Calculated properties

| compound | symmetry | system | functional | theoretical E$_{gap}$ [eV] | observed |
|---|---|---|---|---|---|
| Ta$_2$CoLi$_3$O$_8$ | C2/m, #12 | - | HSE06 | 3.69 | - |
| Ti$_7$Mg$_{14}$O$_{12}$N$_9$ | P$\bar{3}$m1, #164 | - | r2SCAN | 0.00 | - |
| Ga$_{12}$HgK$_4$Sb$_4$P$_6$ | I$\bar{4}$3m, #217 | - | HSE06 | 1.40 | - |
| Rb2CdGeTe4 | Fddd | - | HSE06 | 1.46 | - |
| Ag2PdO3 | R32 | - | HSE06 | 1.32 | - |
| CdIn2SiN4 | Pmn21 | - | DD-r2SCANH with spin-orbit coupling | 2.16 | - |
| In$_3$Se$_4$ | C2/m, #12 | - | optB88-vdW | 0.00 | In3Se4 (phase not stated): optical gap 0.55 eV (approximate, self-doped n-type) |
| BeSiP$_2$ | Pmc2$_1$, #26 | - | HSE06 | 1.53 | - |
| CoFeWVSi$_2$ | Pmc2$_1$, #26 | - | PBEsol | 0.00 | - |
| MgAgLuTe$_3$ | R3m, #160 | - | HSE06 | 1.62 | - |
| CuNOF$_4$ | Cc, #9 | - | HSE06 | 3.49 | - |
| RuOs3Ge4 | R3 | - | HSE06 | 0.81 | - |
| ScYLi$_2$C$_2$ | R3m, #160 | - | HSE06 | 1.56 | - |
| Mn$_3$Sb$_2$S$_6$ | Cmc2$_1$, #36 | - | HSE06 | 1.74 | - |
| Mo$_2$CaO$_4$ | P$\bar{1}$, #2 | - | HSE06 | 1.77 | - |
| AuAcO$_2$ | R$\bar{3}$m, #166 | - | r2SCANh | 3.41 | - |
| GeIrSe | P2$_1$/c, #14 | - | DD-RSH-CAM with spin-orbit coupling | 1.28 | - |
| ZnGa2GeP4 | I-4 | start: HSE06 | GW (G0W0 from HSE06) | 1.95 | - |
| Na2S3 | C2/c | - | DD-r2SCANH | 3.08 | - |
| chalcopyrite CdGeP2 | I-42d | - | DD-RSH-CAM with spin-orbit coupling | 1.70 | band gap 1.8 eV (0 K) |
| Ga$_{12}$ZnAs$_2$Te$_{13}$ | Cm, #8 | - | DD-r2SCANH with spin-orbit coupling | 0.97 | - |
| ZnAlAsSe | P3m1 | - | HSE06 | 1.87 | - |
| CrTl$_2$LiF$_6$ | Fm$\bar{3}$m, #225 | - | HSE06 | 4.61 | - |
| CsCdTe2 | P21/c | - | HSE06 | 0.00 | - |
| cristobalite-type BPO$_4$ | I$\bar{4}$, #82 | - | HSE06 | 9.48 | - |
| Si2B3O6N | R32 | - | GW (G0W0 from r2SCAN) | 8.04 | - |
| Sn2TeSe | P21/c | - | HSE06 | 0.92 | - |
| AlIr$_2$Sc | Fm$\bar{3}$m, #225 | - | r2SCAN | 0.00 | - |
| AgCuLi$_4$Sb$_2$ | P$\bar{4}$m2, #115 | - | HSE06 | 0.85 | - |
| Ti$_2$GaNi$_4$Li$_5$O$_{12}$ | C2, #5 | - | HSE06 | 4.19 | - |
| Bi$_2$Sn$_2$Pt$_2$Ir$_3$Hf$_4$ScTe | Cm, #8 | - | r2SCAN | 0.44 | - |
| SnZn$_2$SiN$_4$ | Pmn2$_1$, #31 | - | DD-r2SCANH with spin-orbit coupling | 2.96 | - |